{"compound": "CuTi2Sb3", "space_group": "P-4m2, no. 115", "method": "r²SCAN+rVV10", "remark": "the magnetic order is undecided", "magnetic moment per atom [Bohr magnetons per atom]": 0.08}
{"compound": "Sc2YO4", "space_group": "Cmcm, no. 63", "method": "r2SCAN meta-GGA", "magnetic moment per atom [Bohr magnetons per atom]": 0.00}